DFT results

HSE06 predicts that the Ca6Pt5Au(001) surface [#71] (22.0 Å film) has an average DOS within approximately ±0.2 eV of the Fermi level of 0.164 states/eV per atom.

PET-OMat-S (machine-learned potential) gives a neutral Pt vacancy defect (next to 3 Au, 6 Cu and 3 Pt) in Pt3Au2Cu4 [#12] (36-atom cell, from the pure elements) a ΔEf of 0.97 eV.

optB88-vdW gives a neutral S interstitial in Zn7S6Se [Cm] (28-atom cell, from the pure elements) (remark: doubtful: it includes the strain energy of another functional's geometry) a ΔEf of 2.35 eV.

LDA gives Mo substituting for W in Zr3WN6 [Cmc21] (1 in 4) (remark: doubtful: it includes the strain energy of another functional's geometry) a ΔE_sub of 0.27 eV.

r²SCAN+D3(BJ)-ATM gives the SrCa2MgAu4(10-10) surface [#166] (7.2 Å film) a work function φ of 2.66 eV.

r²SCAN gives Sr-site Y (12-fold site) in Sr6ZnIn [#12] (1 in 24) a ΔE_sub of 0.90 eV.

PBEsol predicts that Cd-site In in cubic rubidium cadmium fluoride (1 in 7) has a ΔE_sub of 0.09 eV.

r²SCAN predicts that the Pt4Ni3Sn(100) surface [#139] (7.8 Å film) (remark: doubtful: the cell isn't fully relaxed) has an E_surf of 1.91 J m-2.

r²SCAN gives a neutral Cu vacancy defect in V3Cu [#223] (32-atom cell) an average DOS within approximately ±0.4 eV of the Fermi level of 1.233 states/eV per atom, a spin polarization around the Fermi energy of 11.09 %, a total spin moment ms of the cell of 9.412 μB and a highest spin magnetic moment among all atomic sites of 0.406 μB.

LDA gives Bi3TeS3 [#8] (remark: doubtful: it includes the strain energy of another functional's geometry) an E_mix (ref. Bi3Te4 and Bi3S4, both R-3m) of -13.45 meV atom⁻¹.

r²SCAN gives the CaAuSb(10-10) surface [#186] (4.0 Å film) a conduction band minimum below the vacuum level of 3.36 eV.

optB86b-vdW+U gives Nb2TiVO8 [#65] a total magnetic moment per atom of 0.24 μB/atom.

LDA (VWN) predicts that the Pt5Au(110) surface [#123] (9.9 Å film) (remark: doubtful) has an average DOS within approximately ±0.2 eV of the Fermi level of 1.546 states/eV per atom.

r²SCAN gives Tl2CSe3 [#15] an atomic volume of 28.1 Å3/atom.

PBEsol predicts that Rh-site Au (site 2 of 3) in La2Rh4NiAs3 [#21] (1 in 12) (remark: doubtful: it relaxed to a cell whose proportions differ from the given one's by over 8%) has a ΔE_sub of 1.27 eV.

HSE06 gives Zr2Ni2Li [#127] a theoretical bandgap energy of 0.00 eV.

LDA gives Pd3Cu [#194] (remark: without LO-TO splitting) a maximum zone-center phonon frequency (no LO-TO splitting) of 260 1/cm.

r²SCAN gives In2Al2As3Sb [#38] a formation energy of -0.41 eV/atom.

HSE03 predicts that the ScMnGe(100) surface [#129] (9.5 Å film) has a total magnetic moment per atom of 1.04 μB/atom.

r²SCAN gives La2Ru3CoGa4 [#115] a cell parameter a of 4.378 Å and a unit cell dimension c of 9.598 Å.

PBEsol predicts that the (010) surface of Y2ScAlO6 [P21/c] (5.5 Å film) has a conduction band minimum below the vacuum level of 2.55 eV.

SCAN+rVV10 predicts that Se-site S in nickel selenate [#63] (1 in 6) (remark: doubtful: it includes the strain energy of another functional's geometry) has a ΔE_sub of -3.37 eV.

HSE06 gives the PdAuSb2(10-10) surface [#164] (11.1 Å film) a work function φ of 4.65 eV.

PBEsol predicts that a neutral Sn vacancy in La3IrNi2Sn3 [P31m] (27-atom cell, from the pure elements) has a ΔEf of 2.86 eV.

r²SCAN+SOC predicts that Cd substituting for Al (site 1 of 4) in Ga2Al2NP3 [Pm] (1 in 8) has a ΔE_sub of 2.46 eV.

mBEEF predicts that the ZrPdAg(110) surface [#107] (12.3 Å film) has an average DOS within approximately ±0.2 eV of the Fermi level of 0.557 states/eV per atom.

PBEsol predicts that a neutral Ta vacancy defect (site 3 of 3) in Ta3Nb2TiC6 [#1] (24-atom cell, from the pure elements) (remark: doubtful: it relaxed to a cell whose proportions differ from the given one's by over 8%) has a ΔEf of 5.89 eV.

PET-OMat-S (machine-learned potential) gives the (110) surface of MgHfPtPd [F-43m] (6.8 Å film) an E_surf of 1.27 J m-2.

PBEsol predicts that MnCoCdSi [#99] has an elastic modulus C11 of 298.3 GPa, an elastic modulus C12 of 87.70 GPa, an elastic modulus C13 of 101.7 GPa, an elastic modulus C33 of 220.1 GPa, an elastic modulus C44 of 88.08 GPa and a VRH Poisson's ratio of 0.282.

PBEsol predicts that Mn3FeC4 [#25] has a K0 of 278 GPa.

HSE06 gives CaCoPdGe2 [#119] a theoretical bandgap energy of 0.00 eV.

r²SCAN gives BaPt4Ge12 [#204] an average DOS within approximately ±0.4 eV of the Fermi level of 0.485 states/eV per atom.